TiNbMo4 [P2/m, monoclinic], at 3 GPa
functional: DFT-r2SCAN
maximum first-shell Ti–neighbour separation r_max: 3.136 angstrom
volumetric strain: -1.296 %

GaAl3O6 [R3, rhombohedral], -2.4% biaxial strain in the (0001) plane
functional: DFT-PBE
mean atomic volume: 8.8 Å^3/atom